First-principles data

According to r2SCAN+rVV10, amorphous Se74Ge26 (remark: a learned potential made the glass; this method failed its lab check; its conductivities tend to be low) has an Allen–Feldman thermal conductivity κ_AF at T = 600 K of 0.143 W m⁻¹ K⁻¹.
At the r2SCAN+rVV10 level, amorphous Se49Ga30As21 (remark: a learned potential made the glass; this method failed its lab check; its conductivities tend to be low) shows an Allen–Feldman thermal conductivity κ_AF at T = 100 K of 0.180 W m⁻¹ K⁻¹, an Allen–Feldman thermal conductivity κ_AF at T = 150 K of 0.198 W m⁻¹ K⁻¹, an Allen–Feldman thermal conductivity κ_AF at T = 200 K of 0.205 W m⁻¹ K⁻¹, an Allen–Feldman thermal conductivity κ_AF at T = 250 K of 0.209 W m⁻¹ K⁻¹, an Allen–Feldman thermal conductivity κ_AF at T = 400 K of 0.214 W m⁻¹ K⁻¹ and an Allen–Feldman thermal conductivity κ_AF at T = 500 K of 0.215 W m⁻¹ K⁻¹.
At the r2SCAN+rVV10 level, amorphous Al0.49Si0.34La0.17O1.48N0.13 (remark: a learned potential made the glass; this method failed its lab check; its conductivities tend to be low) shows an Allen–Feldman thermal conductivity κ_AF at T = 600 K of 1.12 W m⁻¹ K⁻¹.
According to r2SCAN+rVV10, amorphous Si73Al15Na12 oxide (remark: a learned potential made the glass; the cells have voids; this method failed its lab check; its conductivities tend to be low) has an Allen–Feldman thermal conductivity κ_AF at T = 100 K of 0.449 W m⁻¹ K⁻¹, an Allen–Feldman thermal conductivity κ_AF at T = 150 K of 0.621 W m⁻¹ K⁻¹, an Allen–Feldman thermal conductivity κ_AF at T = 200 K of 0.740 W m⁻¹ K⁻¹, an Allen–Feldman thermal conductivity κ_AF at T = 250 K of 0.826 W m⁻¹ K⁻¹, an Allen–Feldman thermal conductivity κ_AF at T = 400 K of 0.979 W m⁻¹ K⁻¹ and an Allen–Feldman thermal conductivity κ_AF at T = 500 K of 1.04 W m⁻¹ K⁻¹.
At the r2SCAN+rVV10 level, amorphous Se84As11Ge5 (remark: a learned potential made the glass; this method failed its lab check; its conductivities tend to be low) shows an Allen–Feldman thermal conductivity κ_AF at T = 100 K of 0.127 W m⁻¹ K⁻¹, an Allen–Feldman thermal conductivity κ_AF at T = 150 K of 0.133 W m⁻¹ K⁻¹, an Allen–Feldman thermal conductivity κ_AF at T = 200 K of 0.136 W m⁻¹ K⁻¹, an Allen–Feldman thermal conductivity κ_AF at T = 250 K of 0.137 W m⁻¹ K⁻¹, an Allen–Feldman thermal conductivity κ_AF at T = 400 K of 0.138 W m⁻¹ K⁻¹ and an Allen–Feldman thermal conductivity κ_AF at T = 500 K of 0.139 W m⁻¹ K⁻¹.
At the r2SCAN+rVV10 level, amorphous Si0.55H0.45 (density 1.650 g/cm³) (remark: a learned potential made the glass; this method failed its lab check; its conductivities tend to be low) shows an Allen–Feldman thermal conductivity κ_AF at T = 100 K of 0.242 W m⁻¹ K⁻¹, an Allen–Feldman thermal conductivity κ_AF at T = 150 K of 0.301 W m⁻¹ K⁻¹, an Allen–Feldman thermal conductivity κ_AF at T = 200 K of 0.339 W m⁻¹ K⁻¹, an Allen–Feldman thermal conductivity κ_AF at T = 250 K of 0.365 W m⁻¹ K⁻¹, an Allen–Feldman thermal conductivity κ_AF at T = 400 K of 0.405 W m⁻¹ K⁻¹ and an Allen–Feldman thermal conductivity κ_AF at T = 500 K of 0.417 W m⁻¹ K⁻¹.
According to r2SCAN+rVV10, amorphous SnO2-ZnO-WO3 (molar ratio 52:32:16) (remark: a learned potential made the glass; this method failed its lab check; its conductivities tend to be low) has an Allen–Feldman thermal conductivity κ_AF at T = 100 K of 0.389 W m⁻¹ K⁻¹, an Allen–Feldman thermal conductivity κ_AF at T = 150 K of 0.506 W m⁻¹ K⁻¹, an Allen–Feldman thermal conductivity κ_AF at T = 200 K of 0.584 W m⁻¹ K⁻¹, an Allen–Feldman thermal conductivity κ_AF at T = 250 K of 0.639 W m⁻¹ K⁻¹, an Allen–Feldman thermal conductivity κ_AF at T = 400 K of 0.726 W m⁻¹ K⁻¹ and an Allen–Feldman thermal conductivity κ_AF at T = 500 K of 0.752 W m⁻¹ K⁻¹.
At the r2SCAN+rVV10 level, amorphous Al2O3-doped ZrO2 (13 mol% Al2O3) (remark: a learned potential made the glass; this method failed its lab check; its conductivities tend to be low) shows an Allen–Feldman thermal conductivity κ_AF at T = 600 K of 1.25 W m⁻¹ K⁻¹.
At the r2SCAN+rVV10 level, amorphous In2O3-MgO-Al2O3 (molar ratio 57.6:30.5:11.9) (remark: a learned potential made the glass; this method failed its lab check; its conductivities tend to be low) shows an Allen–Feldman thermal conductivity κ_AF at T = 100 K of 0.417 W m⁻¹ K⁻¹, an Allen–Feldman thermal conductivity κ_AF at T = 150 K of 0.563 W m⁻¹ K⁻¹, an Allen–Feldman thermal conductivity κ_AF at T = 200 K of 0.667 W m⁻¹ K⁻¹, an Allen–Feldman thermal conductivity κ_AF at T = 250 K of 0.738 W m⁻¹ K⁻¹, an Allen–Feldman thermal conductivity κ_AF at T = 400 K of 0.847 W m⁻¹ K⁻¹ and an Allen–Feldman thermal conductivity κ_AF at T = 500 K of 0.879 W m⁻¹ K⁻¹.
At the r2SCAN+rVV10 level, amorphous Hf0.7Al0.3O1.08N0.51 (remark: a learned potential made the glass; this method failed its lab check; its conductivities tend to be low) shows an Allen–Feldman thermal conductivity κ_AF at T = 600 K of 0.980 W m⁻¹ K⁻¹.
According to r2SCAN+rVV10, amorphous Nb2O5-HfO2-ZrO2 (molar ratio 24.2:41:34.8) (remark: a learned potential made the glass; this method failed its lab check; its conductivities tend to be low) has an Allen–Feldman thermal conductivity κ_AF at T = 100 K of 0.413 W m⁻¹ K⁻¹, an Allen–Feldman thermal conductivity κ_AF at T = 150 K of 0.580 W m⁻¹ K⁻¹, an Allen–Feldman thermal conductivity κ_AF at T = 200 K of 0.705 W m⁻¹ K⁻¹, an Allen–Feldman thermal conductivity κ_AF at T = 250 K of 0.797 W m⁻¹ K⁻¹, an Allen–Feldman thermal conductivity κ_AF at T = 400 K of 0.950 W m⁻¹ K⁻¹ and an Allen–Feldman thermal conductivity κ_AF at T = 500 K of 0.999 W m⁻¹ K⁻¹.
According to r2SCAN+rVV10, amorphous Hf54Sc46 oxynitride with 50% N (remark: a learned potential made the glass; this method failed its lab check; its conductivities tend to be low) has an Allen–Feldman thermal conductivity κ_AF at T = 600 K of 0.981 W m⁻¹ K⁻¹.
At the r2SCAN+rVV10 level, amorphous Si56Al44 oxynitride with 9% N (remark: a learned potential made the glass; this method failed its lab check; its conductivities tend to be low) shows an Allen–Feldman thermal conductivity κ_AF at T = 600 K of 1.28 W m⁻¹ K⁻¹.
According to r2SCAN+rVV10, amorphous HfO2-MgO-La2O3 (molar ratio 56.4:41:2.6) (remark: a learned potential made the glass; this method failed its lab check; its conductivities tend to be low) has an Allen–Feldman thermal conductivity κ_AF at T = 100 K of 0.395 W m⁻¹ K⁻¹, an Allen–Feldman thermal conductivity κ_AF at T = 150 K of 0.561 W m⁻¹ K⁻¹, an Allen–Feldman thermal conductivity κ_AF at T = 200 K of 0.686 W m⁻¹ K⁻¹, an Allen–Feldman thermal conductivity κ_AF at T = 250 K of 0.775 W m⁻¹ K⁻¹, an Allen–Feldman thermal conductivity κ_AF at T = 400 K of 0.915 W m⁻¹ K⁻¹ and an Allen–Feldman thermal conductivity κ_AF at T = 500 K of 0.957 W m⁻¹ K⁻¹.
At the r2SCAN+rVV10 level, amorphous Se57Te37Ge6 (remark: a learned potential made the glass; this method failed its lab check; its conductivities tend to be low) shows an Allen–Feldman thermal conductivity κ_AF at T = 600 K of 0.139 W m⁻¹ K⁻¹.
According to r2SCAN+rVV10, amorphous Ge9Se67S24 (remark: a learned potential made the glass; this method failed its lab check; its conductivities tend to be low) has an Allen–Feldman thermal conductivity κ_AF at T = 100 K of 0.115 W m⁻¹ K⁻¹, an Allen–Feldman thermal conductivity κ_AF at T = 150 K of 0.119 W m⁻¹ K⁻¹, an Allen–Feldman thermal conductivity κ_AF at T = 200 K of 0.122 W m⁻¹ K⁻¹, an Allen–Feldman thermal conductivity κ_AF at T = 250 K of 0.123 W m⁻¹ K⁻¹, an Allen–Feldman thermal conductivity κ_AF at T = 400 K of 0.124 W m⁻¹ K⁻¹ and an Allen–Feldman thermal conductivity κ_AF at T = 500 K of 0.124 W m⁻¹ K⁻¹.
At the r2SCAN+rVV10 level, amorphous Se50Si20S16Ge14 (remark: a learned potential made the glass; this method failed its lab check; its conductivities tend to be low) shows an Allen–Feldman thermal conductivity κ_AF at T = 600 K of 0.154 W m⁻¹ K⁻¹.
At the r2SCAN+rVV10 level, amorphous In53Ga28Sn12Hf7 oxide (remark: a learned potential made the glass; this method failed its lab check; its conductivities tend to be low) shows an Allen–Feldman thermal conductivity κ_AF at T = 100 K of 0.435 W m⁻¹ K⁻¹, an Allen–Feldman thermal conductivity κ_AF at T = 150 K of 0.577 W m⁻¹ K⁻¹, an Allen–Feldman thermal conductivity κ_AF at T = 200 K of 0.675 W m⁻¹ K⁻¹, an Allen–Feldman thermal conductivity κ_AF at T = 250 K of 0.744 W m⁻¹ K⁻¹, an Allen–Feldman thermal conductivity κ_AF at T = 400 K of 0.849 W m⁻¹ K⁻¹ and an Allen–Feldman thermal conductivity κ_AF at T = 500 K of 0.881 W m⁻¹ K⁻¹.
At the r2SCAN+rVV10 level, amorphous Al95La5 oxynitride with 50% N (remark: a learned potential made the glass; this method failed its lab check; its conductivities tend to be low) shows an Allen–Feldman thermal conductivity κ_AF at T = 100 K of 0.496 W m⁻¹ K⁻¹, an Allen–Feldman thermal conductivity κ_AF at T = 150 K of 0.821 W m⁻¹ K⁻¹, an Allen–Feldman thermal conductivity κ_AF at T = 200 K of 1.07 W m⁻¹ K⁻¹, an Allen–Feldman thermal conductivity κ_AF at T = 250 K of 1.26 W m⁻¹ K⁻¹, an Allen–Feldman thermal conductivity κ_AF at T = 400 K of 1.57 W m⁻¹ K⁻¹ and an Allen–Feldman thermal conductivity κ_AF at T = 500 K of 1.67 W m⁻¹ K⁻¹.
At the r2SCAN+rVV10 level, amorphous Sc37Hf35Zr28 oxynitride with 12% N (remark: a learned potential made the glass; this method failed its lab check; its conductivities tend to be low) shows an Allen–Feldman thermal conductivity κ_AF at T = 600 K of 1.10 W m⁻¹ K⁻¹.
According to r2SCAN+rVV10, amorphous GeSe2 (remark: a learned potential made the glass; this method failed its lab check; its conductivities tend to be low) has an Allen–Feldman thermal conductivity κ_AF at T = 100 K of 0.134 W m⁻¹ K⁻¹, an Allen–Feldman thermal conductivity κ_AF at T = 150 K of 0.145 W m⁻¹ K⁻¹, an Allen–Feldman thermal conductivity κ_AF at T = 200 K of 0.151 W m⁻¹ K⁻¹, an Allen–Feldman thermal conductivity κ_AF at T = 250 K of 0.154 W m⁻¹ K⁻¹, an Allen–Feldman thermal conductivity κ_AF at T = 400 K of 0.157 W m⁻¹ K⁻¹ and an Allen–Feldman thermal conductivity κ_AF at T = 500 K of 0.158 W m⁻¹ K⁻¹.
According to r2SCAN+rVV10, amorphous ZrO2-doped SnO2 (23 mol% ZrO2) (remark: a learned potential made the glass; this method failed its lab check; its conductivities tend to be low) has an Allen–Feldman thermal conductivity κ_AF at T = 100 K of 0.445 W m⁻¹ K⁻¹, an Allen–Feldman thermal conductivity κ_AF at T = 150 K of 0.607 W m⁻¹ K⁻¹, an Allen–Feldman thermal conductivity κ_AF at T = 200 K of 0.724 W m⁻¹ K⁻¹, an Allen–Feldman thermal conductivity κ_AF at T = 250 K of 0.807 W m⁻¹ K⁻¹, an Allen–Feldman thermal conductivity κ_AF at T = 400 K of 0.938 W m⁻¹ K⁻¹ and an Allen–Feldman thermal conductivity κ_AF at T = 500 K of 0.979 W m⁻¹ K⁻¹.
According to r2SCAN+rVV10, amorphous SiO2-Al2O3-P2O5 (molar ratio 65.8:21.5:12.8) (remark: a learned potential made the glass; this method failed its lab check; its conductivities tend to be low) has an Allen–Feldman thermal conductivity κ_AF at T = 600 K of 1.07 W m⁻¹ K⁻¹.
At the r2SCAN+rVV10 level, amorphous Si0.6C0.4 (density 2.417 g/cm³) (remark: a learned potential made the glass; this method failed its lab check; its conductivities tend to be low) shows an Allen–Feldman thermal conductivity κ_AF at T = 600 K of 1.04 W m⁻¹ K⁻¹.